Simulation summary

tetragonal Pd<sub>3</sub>Sb [I4/mmm, No. 139] | r²SCAN | ΔH<sub>f</sub>: -0.4 eV atom⁻¹
tetragonal In<sub>2</sub>La<sub>5</sub>Ca [I4/mmm, No. 139] | GGA-PBEsol | ΔH<sub>f</sub>: -0.3 eV atom⁻¹
hexagonal Cu<sub>2</sub>Y [P6/mmm, No. 191] | r²SCAN | ΔH<sub>f</sub>: -0.2 eV atom⁻¹
LiSrBi2I [P4/nmm] | r²SCAN+rVV10 | ΔH<sub>f</sub>: -1.0 eV atom⁻¹
Ni3HgGaS2 [R-3m] | r²SCAN | ΔH<sub>f</sub>: -0.4 eV atom⁻¹
cubic AlCoIr<sub>2</sub> [Fm-3m, No. 225] | r²SCAN | ΔH<sub>f</sub>: -0.4 eV atom⁻¹
rhombohedral nickel monotelluride [R-3m, No. 166] | r²SCAN+rVV10 | ΔH<sub>f</sub>: -0.1 eV atom⁻¹; vs measured: NiTe (NiAs type, P63/mmc): formation enthalpy = -37.6 kJ/mol, or -0.195 eV/atom (298 K)
tetragonal MgKSb [P4/nmm, No. 129] | r²SCAN | ΔH<sub>f</sub>: -0.8 eV atom⁻¹
orthorhombic BeNb [Cmcm, No. 63] | r²SCAN | ΔH<sub>f</sub>: -0.1 eV atom⁻¹
tetragonal GaCuGeTe<sub>4</sub> [I-4, No. 82] | r²SCAN+rVV10 | ΔH<sub>f</sub>: -0.2 eV atom⁻¹
GdCo4B4 [P42/nmc] | r²SCAN | ΔH<sub>f</sub>: -0.4 eV atom⁻¹
KTaOCl4 [C2/m] | r²SCAN | ΔH<sub>f</sub>: -2.1 eV atom⁻¹
monoclinic MgLi<sub>2</sub>Br<sub>4</sub> [Pc, No. 7] | r²SCAN | ΔH<sub>f</sub>: -1.7 eV atom⁻¹
tetragonal PdLiH [P4/mmm, No. 123] | r²SCAN | ΔH<sub>f</sub>: -0.4 eV atom⁻¹
trigonal Zn<sub>2</sub>SrP<sub>2</sub> [P-3m1, No. 164] | r²SCAN+rVV10 | ΔH<sub>f</sub>: -0.8 eV atom⁻¹
tetragonal Sn<sub>2</sub>Cs<sub>2</sub>O<sub>3</sub> [I4/mmm, No. 139] | r²SCAN+rVV10 | ΔH<sub>f</sub>: -1.6 eV atom⁻¹
orthorhombic cesium metatitanate [Cmce, No. 64] | r²SCAN+rVV10 | ΔH<sub>f</sub>: -2.7 eV atom⁻¹
tetragonal SnCd<sub>2</sub>Lu [P4/mmm, No. 123] | r²SCAN+rVV10 | ΔH<sub>f</sub>: -0.4 eV atom⁻¹
Sn3Se2S4 [P-3m1] | r²SCAN+rVV10 | ΔH<sub>f</sub>: -0.5 eV atom⁻¹
NbPd3In2 [P4/mmm] | r²SCAN | ΔH<sub>f</sub>: -0.4 eV atom⁻¹
Li2PdPt [P-6m2] | r²SCAN+rVV10 | ΔH<sub>f</sub>: -0.5 eV atom⁻¹
HgCrF8 [P-1] | r²SCAN+rVV10 | ΔH<sub>f</sub>: -1.9 eV atom⁻¹
orthorhombic Pd<sub>2</sub>YbLa<sub>2</sub> [Cmmm, No. 65] | GGA-PBE | ΔH<sub>f</sub>: -0.6 eV atom⁻¹
tetragonal LaHCl [P4/nmm, No. 129] | r²SCAN | ΔH<sub>f</sub>: -1.5 eV atom⁻¹
ThBiSb [I4/mmm] | r²SCAN+rVV10 | ΔH<sub>f</sub>: -0.8 eV atom⁻¹
orthorhombic strontium tin oxide [Imma, No. 74] | r²SCAN | ΔH<sub>f</sub>: -2.5 eV atom⁻¹
monoclinic Mg<sub>2</sub>SbO<sub>6</sub>H<sub>3</sub> [Cm, No. 8] | r²SCAN+rVV10 | ΔH<sub>f</sub>: -1.9 eV atom⁻¹
cubic SnAuCa [F-43m, No. 216] | r²SCAN | ΔH<sub>f</sub>: -0.7 eV atom⁻¹
trigonal Cd<sub>2</sub>Hf<sub>3</sub>B<sub>4</sub> [P-3m1, No. 164] | r²SCAN+rVV10 | ΔH<sub>f</sub>: -0.7 eV atom⁻¹
rhombohedral K<sub>8</sub>OF<sub>3</sub> [R-3m, No. 166] | r²SCAN+rVV10 | ΔH<sub>f</sub>: -1.7 eV atom⁻¹
tetragonal AgLiI<sub>2</sub> [P-4m2, No. 115] | r²SCAN+rVV10 | ΔH<sub>f</sub>: -0.8 eV atom⁻¹
orthorhombic In<sub>2</sub>Ca<sub>4</sub>N [Cmmm, No. 65] | r²SCAN+rVV10 | ΔH<sub>f</sub>: -0.8 eV atom⁻¹